Calculations on Sr2PbO4-type dicadmium stannate with HSE06@PBE yield a calculated VBM–CBM gap of 1.77 eV.
Calculations on Ga2NAs (space group P-4m2) (+2.25% shear strain between [100] and [001]) with DFT-LDA yield a calculated VBM–CBM gap of 0.00 eV.
With optB88-vdW, we obtain for Ge3Si11 (space group Imm2) a calculated VBM–CBM gap of 0.55 eV.
With PBE0, we obtain for In3Al3Sb3PAs2 (space group Cm) (at 2 gigapascals) a calculated VBM–CBM gap of 1.48 eV.
With rev-vdW-DF2, we obtain for TaW (space group Cmmm) (+1.2% biaxial strain in the (001) plane) a calculated VBM–CBM gap of 0.00 eV.
Calculations on HfTaNb2N4 (space group R-3m) with LAK yield a calculated VBM–CBM gap of 0.00 eV.
Calculations on CsSnIBr2 (space group P4/mmm) (+2% [110] uniaxial strain) with B3LYP yield a calculated VBM–CBM gap of 1.56 eV. In the lab, unstrained CsSnIBr2 (phase not stated) shows an optical gap of 1.65 eV (Tauc plot).
With HSE06@PBE, we obtain for Li8SiO6 (space group P63cm) a calculated VBM–CBM gap of 6.36 eV.
Calculations on a free-standing 2D crystal of MnNiP2S6 (uniaxial strain of +1% parallel to the shortest primitive vector) with GGA-PBE yield a calculated VBM–CBM gap of 0.19 eV.
Calculations on GaBC (space group P-6m2) with AM05 yield a calculated VBM–CBM gap of 0.00 eV.
Calculations on GeSi4C5 (space group P3m1) with HSE06@PBE yield a calculated VBM–CBM gap of 2.68 eV.
With GGA-PBEsol, we obtain for trigermanium tetranitride (Ge3N4) (space group P31c) (under biaxial strain of -2.4% in the (0001) plane, other dimensions fixed) a calculated VBM–CBM gap of 2.75 eV.